Simulation summary

H/Si(001)-(2×1), H-covered everywhere but the reaction site, reaction AsH2* + H* → AsH* + H2(g) (elimination from an adsorbed fragment; the group's H leaves with the other site's H, and its As atom bonds to that site) at the two atoms of one dimer (Si-AsH2 and Si-H), 2.36 nm² supercell / RPBE//r²SCAN+rVV10 (remark: not checked against measurements) / E_rxn to fully separated products 0.78 eV / reaction energy to the adsorbed products, before desorption 0.83 eV / E_des of the gaseous product -0.06 eV
wurtzite AlN with Gd on 8.33% of the cation sites, (0001) film at -2% biaxial strain, one quasi-random Al44Gd4N48 cell, lowest unconstrained path found for polarization reversal in 48 formula units / r2SCAN (remark: not checked against measurements) / polarisation switching barrier 68.1 meV per formula unit
H adsorbed on clean NiAl(110), coverage 17.3 nm⁻², reaction H(g) → H(surface), 0.92 nm² supercell / rev-vdW-DF2//r²SCAN+rVV10 (remark: r2SCAN+rVV10 missed its lab check) / average reaction energy from zero to this coverage -2.55 eV
Sn6 cluster on Ti(0001), lowest total energy among the structures sampled, no cluster-surface reaction / PBEsol (remark: the same calculation in r2SCAN+rVV10 missed its lab check; the program warned about an electronic state; the slab's magnetism may be an artefact) / binding energy per atom relative to isolated adatoms (positive = bound) 0.14 eV / single-atom removal energy, referenced to an isolated adatom on the surface 0.09 eV / Eb/n relative to isolated gas-phase atoms (positive = bound) 4.69 eV / energy required to break up into separate 4- and 2-atom clusters on the surface 0.06 eV / energy required to break up into separate 3- and 3-atom clusters on the surface -0.05 eV
clean α-Al₂O₃(0001) surface, ordered monolayer of the amine C6H7N (R-NH2 → RNH2*, R = phenyl), 2.56 molecules/nm², 1 per cell / rev-vdW-DF2 / average number of bonds to the surface 1 per molecule / d(N_mol–Al_surf) 2.01 Å
isolated neutral La–W diatomic system, zero of energy at infinitely separated atoms, lowest electronic state obtained / scalar-relativistic Hartree-Fock (remark: not checked against measurements) / pair interaction energy at an interatomic distance of 0.4 Å 8760.4 eV / pair interaction energy at an interatomic distance of 0.45 Å 6063.2 eV / pair interaction energy at an interatomic distance of 0.5 Å 4349.2 eV / pair interaction energy at an interatomic distance of 0.6 Å 2394.0 eV / pair interaction energy at an interatomic distance of 0.7 Å 1375.8 eV / pair interaction energy at an interatomic distance of 0.8 Å 820.8 eV
densified SiO₂ glass, one Ne atom, at one cell's limiting aperture, a ring window of 8 Si and 8 O atoms, centered 1.85 Å from the closest atom of the undeformed glass, nearest contact Ne–O 2.28 Å / transition-state theory on r²SCAN+rVV10 (remark: not checked against measurements; the glass is a bond-switching model; uncertain by an order of magnitude or more; a real film may be far more permeable) / log₁₀ gas permeability in mol·m/(m²·s·Pa), that cell, dilute limit, 25 °C -28.3 / log₁₀ gas permeability in mol·m/(m²·s·Pa), that cell, dilute limit, 200 °C -23.0 / log₁₀ gas permeability in mol·m/(m²·s·Pa), that cell, dilute limit, 400 °C -20.3 / log₁₀ gas permeability in mol·m/(m²·s·Pa), that cell, dilute limit, 900 °C -17.5
amorphous In-Ga-Zn oxide (In:Ga:Zn = 1:3:2), O atom (bonded to 2 Ga and 1 Zn; 3.38 Å from the defect) at interstitial H (charge -1; as a hydroxyl; nearest metals Ga at 2.5 Å, Zn at 2.5 Å, Ga at 2.6 Å, In at 3.0 Å and Zn at 3.4 Å) / LAK on r²SCAN geometries (remark: such values missed their lab check; a learned potential made the glass; metals trap two of the electrons, and in HSE06 such forms are almost never as stable as charge +1) / NQCC C_Q for ¹⁷O -6.15 MHz
amorphous Si₃₆N₂₂C₂₈H₅₄ (SiCN:H, [H] = 39 at.%), reaction Si-H + NH3 → Si-NH2 + H2 of one molecule with one Si-H bond, attack at Si bearing 1 H and 3 N, leaving H attached to 1 Si, one 1.47 Å bond chosen as representative / PBE0-D3(BJ) on r²SCAN+rVV10 geometries (remark: the same calculation in r2SCAN+rVV10 missed its lab check on reaction energies; the glass is a bond-switching model) / reaction energy ΔE (from the isolated molecule and bare glass, byproduct released as gas, negative if favorable) -0.29 eV
TiSi₂ (No. 70), V_Si–Br complex, Br coordinated by 5 Ti and 9 Si / RPBE on rescaled r²SCAN geometries (remark: not checked against measurements) / binding energy Eb between the vacancy and the Br interstitial (zero-point vibrations omitted, positive if binding is favourable) 4.62 eV / Br–vacancy binding energy (relative to interstitial Br, positive for attraction, with r2SCAN ZPE correction) 4.62 eV
Sr-doped layered hexagonal Zn₀.₆₇Mg₀.₃₃O (8.33% of cation sites, layers held flat), σ = 0, single SQS configuration, Zn₂₈Mg₁₆Sr₄O₄₈ / HSE06 on r²SCAN+rVV10 geometries (remark: not checked against measurements) / valence-band-edge shift from the wurtzite phase, referenced to the anions 0.29 eV / conduction band minimum relative to that of the wurtzite phase, anion-aligned 0.08 eV
isolated neutral Tc–Cd diatomic system, zero of energy at infinitely separated atoms, lowest electronic state obtained / scalar-relativistic Hartree-Fock (remark: not checked against measurements) / pair interaction energy at an interatomic distance of 0.35 Å 8243.6 eV / pair interaction energy at an interatomic distance of 0.4 Å 5650.0 eV / pair interaction energy at an interatomic distance of 0.45 Å 4031.1 eV / pair interaction energy at an interatomic distance of 0.5 Å 2978.9 eV / pair interaction energy at an interatomic distance of 0.6 Å 1711.9 eV / pair interaction energy at an interatomic distance of 0.7 Å 998.1 eV
clean (0001) surface of ruthenium, RuO4 adsorbed on a full inhibitor layer of benzenethiol (bound by PhSH → C6H5* + S* + ½ H2; 1.9 per nm²), in-plane cell area 1.57 nm², pressure of the gas 10 Pa / transition-state theory on r²SCAN+rVV10 (remark: not checked against measurements; the inhibitors move aside, over an unknown barrier; with estimated vibrations) / log10 of the equilibrium fractional coverage by the intact molecule at 250 °C, ignoring reactions 0.0
the gas-phase ligand exchange Ir(acac)(CO)2 + AlH3 → IrH(CO)2 + AlH2(acac), acac: acetylacetonate / transition-state theory with Eckart tunneling on PBE0-D3(BJ)//ωB97X-D3(BJ) (remark: not checked against measurements; in ωB97M-V at 300 °C it's limited by collisions, so only an upper bound; part of the path wasn't followed, so the barrier may be higher; overstated, as the saddle lies below the reactants) / log10 rate constant (cm3 molecule-1 s-1, 100 °C, high-P limit) -9.4 / log10 rate constant (cm3 molecule-1 s-1, 200 °C, high-P limit) -9.3 / log10 rate constant (cm3 molecule-1 s-1, 300 °C, high-P limit) -9.5 / log10 rate constant (cm3 molecule-1 s-1, 400 °C, high-P limit) -9.8
Rh (Fm-3m), Ir on Rh's site at the intrinsic stacking fault on (111) / PBEsol on r²SCAN geometries (remark: not checked against measurements) / E_seg at the site nearest the fault plane, negative for binding 0.017 eV / E_seg at the most stable site near the fault, negative for binding -0.001 eV
F interstitial at the Σ5 (210)/[001] symmetric tilt GB in Cu3Au-type Al₃Sc, A = 1.12 nm² per solute / PBEsol (remark: not checked against measurements) / interstitial segregation energy from bulk Al₃Sc at the lowest-energy segregation site (negative if exothermic) -1.13 eV